G0W0 with spin-orbit coupling predicts that Li2Te·2H2O (Cmmm) has a calculated Eg of 4.6 eV. DFT (r2SCAN) gives paramontroseite VO2 a calculated Eg of 0.0 eV. As measured, VO2 (phase not stated) has a band gap of 0.67 eV (semiconducting state, below transition). hybrid DFT (HSE06) gives SrSn(PO4)2 (C2/c) a calculated Eg of 5.9 eV. Measurements on SrSn(PO4)2 (phase not stated) find an optical gap of 3.76 eV (UV absorption edge, UV-Vis absorption). hybrid DFT (HSE06) predicts that monoclinic Na3VSe4 (P21/c) has a calculated Eg of 1.8 eV. hybrid DFT (HSE06) predicts that orthorhombic SrPdO3 (Cmcm) has a calculated Eg of 2.1 eV. DFT (r2SCAN) predicts that tetragonal SrAu2Al2 (P4/nmm) has a calculated Eg of 0.0 eV. hybrid DFT (HSE06) predicts that hexagonal Bi2Ge2Te5 (P-3m1) has a calculated Eg of 0.9 eV. DFT (r2SCAN) predicts that cubic ScNiPt6 (Fm-3m) has a calculated Eg of 0.0 eV. hybrid DFT (HSE06) gives CsMgI3 (P63/mmc) a calculated Eg of 4.0 eV. When it is measured, the band gap is 4.8 eV (CsNiCl3 type, approximate value). hybrid DFT (HSE06) gives rhombohedral Ba3W2O9 (R-3c) a calculated Eg of 5.0 eV. r2SCANh gives orthorhombic NdSmO2Br2 (Pmma) (remark: 4f levels left out) a calculated Eg of 5.7 eV. DFT (r2SCAN) predicts that orthorhombic perovskite BiInO3 (Pna21) has a calculated Eg of 3.5 eV.